DFT results

Task: estimate the r2SCAN+D4 result for a nanosheet of BiSbSeTe₂ (R3m, No. 160) (2 layers) (remark: doubtful).
Answer: ionization potential 4.76 eV

Task: estimate the DFT (PBE) result for a neutral In-on-Al antisite (site 1 of 2) in In2AlN3 (P3m1) (36-atom cell, from the pure elements).
Answer: E_form 2.15 eV

As measured, Fe3Pt (Pm-3m) has a saturation moment per atom of 2.24 μB (Cu3Au type, 0 K, ordered state).
Task: estimate the DFT-LDA result for L12 Fe₃Pt.
Answer: net magnetic moment μ 1.93 μB/atom

Q: What does PBE+D3(BJ) give for a nanosheet of TlGaGe₂Te₂ (R3m, No. 160) (1 layer) (remark: doubtful)?
A: The work function Φ is 4.53 eV.

Task: estimate the r2SCAN meta-GGA result for a neutral As interstitial in InGa6As2Sb5 (R3m) (42-atom cell).
Answer: maximum host-atom displacement Δr_max 1.537 Å

Q: What does DFT (PBE) give for substitutional Ga on the Mg site (GaMg) (site 2 of 3) in Mg₃Al₂O₆ (R3m, No. 160) (1 in 12) (remark: doubtful: it includes the strain energy of another functional's geometry)?
A: The substitution energy E_sub is 3.20 eV.

Q: What does HSE06 hybrid DFT give for a nanosheet of BiSbTe₃ (R3m, No. 160) (1 layer)?
A: The theoretical lowest direct bandgap is 1.383 eV.

Q: What does HSE06@PBE give for Cs₂SnBr₂I₄ (110) (Imm2, No. 44) (19.8 Å film)?
A: The ionization potential is 6.26 eV.

In experiments on HfN (Fm-3m), the work function is 3.7 eV.
Q: What does DFT (PBEsol) give for the (10-10) surface of HfN (P63/mmc) (8.1 Å film)?
A: The work function Φ is 3.82 eV.

Task: estimate the DFT (PBEsol) result for LaSi₂TaO₈ (I4̄m2, No. 119) (remark: doubtful).
Answer: electron band mass 2.13 m_e

Task: estimate the DFT (PBEsol) result for Na₂CoRuO₄ (010) (C2/m, No. 12) (6.1 Å film) (remark: doubtful).
Answer: net magnetic moment μ 0.56 μB/atom

Task: estimate the DFT-LDA result for the (11-20) surface of ZnSiN2 (R3m) (9.2 Å film).
Answer: ionization potential 5.58 eV

Experimentally, Al0.5In0.5N (alloy, wurtzite, P63mc) has an optical gap of 2.56 eV (film, sputtered on sapphire, degenerate n-type 10^20-10^21 cm-3, Burstein-Moss shifted).
Q: What does DFT (PBEsol) give for InAlN₂ (112̄0) (P3m1, No. 156) (8.3 Å film)?
A: The theoretical lowest direct bandgap is 0.855 eV.

Q: What does r2SCAN meta-GGA give for Cd₃ZnO₄ (Pmmm, No. 47)?
A: The near-Fermi-level density of states (DOS, window half-width ≈ 0.4 eV) is 0.020 states/eV per atom.

Task: estimate the r2SCAN meta-GGA result for substitutional As on the Ge site (AsGe) in Ta₂W₂GeSi₇ (Cm, No. 8) (1 in 4).
Answer: lattice constant a 7.986 Å, b lattice parameter 4.616 Å, c lattice constant 9.204 Å, average distance from the impurity site to the 10 nearest atoms 2.683 Å and ΔV_atom/V_atom 0.020 %

Q: What does PET-MAD-S 1.6 (machine-learned potential) give for the neutral H interstitial (Hᵢ) in WMoSe₂Te₂ (P3m1, No. 156) (24-atom cell, from the pure elements) (remark: doubtful: it includes the strain energy of another functional's geometry)?
A: The E_form is 0.46 eV.